Calculated properties

## rhombohedral BaRh₂Zn(112̄0) (space group No. 166), 8.8 Å thick layer
r2SCAN+SOC results
remark: doubtful
vacuum work function: 3.30 eV

## tetragonal RhGaO₄(110) (space group No. 109), 11.2 Å thick layer
DFT (LDA) results
vacuum work function: 7.47 eV

## monoclinic NbPtS₂Se₂ (space group No. 6), free-standing 2D crystal, 1-layer slab
DFT-PBEsol results
remark: doubtful
vacuum work function: 5.07 eV

## WIrCo₂, (010)-oriented film, t_film ≈ 9 Å, surface ∥ parent {10-10}_hex
DFT-HSE06 results
remark: doubtful
vacuum work function: 5.04 eV

## Y2SiSe (space group R-3m), (10-10) surface, 3.5 Å film
DFT-HSE06 results
vacuum work function: 3.98 eV

## monoclinic Hf₂Ta₂S₃Se₅ (space group No. 6), free-standing 2D crystal, 1-layer slab
rMS-RPBEl results
remark: doubtful
vacuum work function: 5.08 eV

## Au3Ag (space group P63/mmc), (0001) surface, 9.6 Å film
DFT-r2SCAN results
vacuum work function: 4.92 eV

## orthorhombic ZrTiSi₄(100) (space group No. 51), 7.2 Å thick layer
DFT (LDA) results
vacuum work function: 4.58 eV

## orthorhombic Pu(010) (space group No. 70), 9.7 Å thick layer
DFT-PBEsol results
vacuum work function: 3.27 eV

## tetragonal Sc₄NiCu₃(110) (space group No. 123), 4.5 Å thick layer
DFT-PBEsol results
vacuum work function: 3.40 eV

## monoclinic Ca₂N₂S(010) (space group No. 15), 7.7 Å thick layer
DFT (LDA) results
vacuum work function: 3.26 eV

## Ca2Pd2Au3 (space group C2/m), (001) surface, 6.4 Å film
HISS results
vacuum work function: 4.27 eV

## Nb₂CoAl₃, (101̄0)-oriented film, around 13 Å in thickness, indices relative to the ordered structure's axes, outermost Al exchanged for Ti
DFT-r2SCAN results
vacuum work function: 3.73 eV

## tetragonal VAu₈(110) (space group No. 139), 6.2 Å thick layer
DFT-r2SCAN results
remark: not the ground state
vacuum work function: 4.97 eV

## rhombohedral BaAgF₆(112̄0) (space group No. 166), 7.5 Å thick layer
DFT-PBEsol results
vacuum work function: 7.64 eV

## Ti₃MoCo₂, (101)-oriented film, ~9 Å slab cut parallel to {310} of the cubic parent structure, with Rh occupying the outermost Co sites
DFT-r2SCAN results
remark: doubtful
vacuum work function: 3.95 eV

## hexagonal Mg₃Ir₂CuIn₃(101̄0) (space group No. 189), 13.2 Å thick layer
vdW-DF-cx results
vacuum work function: 3.85 eV

## trigonal Ba₂Pt₄InSn(101̄0) (space group No. 164), 12.0 Å thick layer
DFT-PBEsol results
vacuum work function: 3.67 eV

## LuZn2 (space group Imma), (110) surface, 5.5 Å film
DFT-r2SCAN results
vacuum work function: 3.55 eV

## tetragonal SnZn₂Sb₂(100) (space group No. 108), 16.6 Å thick layer
optPBE-vdW results
vacuum work function: 4.96 eV

## monoclinic CaY₃Bi₄(110) (space group No. 13), 11.2 Å thick layer
vdW-DF3-opt2 results
vacuum work function: 4.52 eV

## tetragonal YScAuAg(110) (space group No. 99), 9.7 Å thick layer
DFT-PBEsol results
vacuum work function: 3.43 eV

## tetragonal SrIrGe₃(100) (space group No. 107), 6.7 Å thick layer
DFT-r2SCAN results
vacuum work function: 3.88 eV

## LaScAgGa, (110)-oriented film, around 13 angstroms thick, outermost gallium swapped out for aluminum
DFT-PBEsol results
vacuum work function: 3.22 eV

## tetragonal La₃Cu₂Zn(110) (space group No. 123), 7.7 Å thick layer
DFT-HSE06 results
vacuum work function: 2.92 eV

## CoCu2Al2 (space group I4mm), (110) surface, 6.3 Å film
HISS results
remark: doubtful
vacuum work function: 4.67 eV

## NbAu₂Ag, (110)-oriented film, around 8 angstroms thick, outermost silver swapped out for lithium
SOGGA results
vacuum work function: 4.20 eV

## rhombohedral Te₂Se (space group No. 160), free-standing 2D crystal, 4 ML
r2SCAN+D3(BJ) results
remark: doubtful
vacuum work function: 5.83 eV

## rhombohedral Ba₂NiGe(112̄0) (space group No. 160), 4.3 Å thick layer
WC results
vacuum work function: 1.64 eV

## LaAl2C2 (space group P-3m1), (10-11) surface, 11.0 Å film
DFT-PBEsol results
vacuum work function: 2.50 eV

## PdCu4Zn5, (110) film, about 8 Å thick, with Cd for the outermost Zn
DFT-r2SCAN results
vacuum work function: 4.36 eV

## monoclinic Ir₈Rh₂Co(001) (space group No. 12), 11.6 Å thick layer
BLYP results
vacuum work function: 4.33 eV